Simulation summary

formula & case & theory & remark & enthalpy of mixing from the two-dimensional end members NbWS$_2$Se$_2$ and NbWS$_2$Te$_2$ of the same structure type [meV/atom] \\
\hline
ordered NbWS$_2$Te$_{0.5}$Se$_{1.5}$ & sheet & PBE & doubtful: it includes the strain energy of another functional's geometry & -0.223 \\